DFT results

aminated monoclinic HfO2(001), with 3.8 bridging NH2 and 3.8 bridging OH per nm², reaction NH2* + BuSH → SBu* + NH3 (BuSH = butanethiol), 1.06 nm² cell | rev-vdW-DF2//r2SCAN+rVV10 (remark: r2SCAN+rVV10 missed its lab check on barriers; the slab has a lower form) | reaction barrier from the adsorbed state 0.45 eV | ΔE_TS (vs. separated reactants) -0.24 eV